1. CoNb11As4Te12 (Pm): r²SCAN density ρ 7.08 g/cm³, energy relative to competing phases 48 meV per atom, energy of cohesion 4.64 eV atom⁻¹, electronic density of states at the Fermi level N(EF) 0.35 per eV per atom
2. K₂Zn₂HfSeS₄ (C2/c): r²SCAN density ρ 4.06 g/cm³, energy relative to competing phases 34 meV per atom, energy of cohesion 3.91 eV atom⁻¹
3. Ti2TaB4 (Imm2): r²SCAN density ρ 7.69 g/cm³, energy relative to competing phases 1 meV per atom, energy of cohesion 7.01 eV atom⁻¹, electronic density of states at the Fermi level N(EF) 0.26 per eV per atom
4. Pd₄Pt₄Ga (I4/mmm): r²SCAN density ρ 15.74 g/cm³, energy relative to competing phases 32 meV per atom, energy of cohesion 4.87 eV atom⁻¹, electronic density of states at the Fermi level N(EF) 1.11 per eV per atom
5. Cs₂Sc₆S₉ (P3̄1m): r²SCAN+rVV10 density ρ 3.40 g/cm³, energy relative to competing phases 14 meV per atom, energy of cohesion 5.34 eV atom⁻¹, electronic density of states at the Fermi level N(EF) 0.29 per eV per atom
6. Zr₃C₂As₂ (R3̄m): GGA-PBEsol density ρ 6.90 g/cm³, energy relative to competing phases 185 meV per atom, electronic density of states at the Fermi level N(EF) 0.24 per eV per atom
7. ScNbC₂ (R3̄m): r²SCAN density ρ 5.71 g/cm³, energy relative to competing phases -39 meV per atom, energy of cohesion 7.16 eV atom⁻¹, electronic density of states at the Fermi level N(EF) 0.13 per eV per atom
8. HfPtGe (Pnma): r²SCAN density ρ 14.71 g/cm³, energy relative to competing phases 108 meV per atom, energy of cohesion 6.27 eV atom⁻¹, electronic density of states at the Fermi level N(EF) 0.05 per eV per atom
9. Na₃LiMo₆Se₈ (P1̄): r²SCAN density ρ 5.86 g/cm³, energy relative to competing phases 15 meV per atom, energy of cohesion 4.13 eV atom⁻¹
10. Cs₂GeSe₃ (C2/m): r²SCAN density ρ 4.11 g/cm³, energy relative to competing phases -31 meV per atom, energy of cohesion 3.21 eV atom⁻¹ [experiment: Cs2GeSe3 (monoclinic): density 4.248 g/cm³ (X-ray density)]
11. BeB2C2 (I-42d): r²SCAN density ρ 2.90 g/cm³, energy of cohesion 6.29 eV atom⁻¹
12. HfSiO₄ (I4₁/amd): r²SCAN+rVV10 density ρ 6.99 g/cm³, energy relative to competing phases -50 meV per atom, energy of cohesion 7.33 eV atom⁻¹ [experiment: density 6.976 g/cm³ (hafnon, X-ray)]